At the HISS level, an intact O2 molecule in the interstitial space of amorphous In–Ga–Zn oxide (In/Ga/Zn = 1/3/6) (remark: a learned potential made the glass; not checked against measurements; only 4 of 8 sites gave a value; it may sooner change its charge at most sites; a lower hop is often missed; one hop doesn't show how mobile it is; the sites that gave a value needn't be typical) shows a σ of the lowest single-hop migration energy Em of O2 over void-adjacent sites (q = 0) of 1.00 eV.
At the DD-PBE0 level, interstitial molecular N2 in amorphous indium zinc oxide (In:Zn = 2:1) (remark: a learned potential made the glass; not checked against measurements; a lower hop is often missed; one hop doesn't show how mobile it is) shows a σ of the lowest single-hop migration energy Em of N2 over void-adjacent sites (q = 0) of 0.53 eV.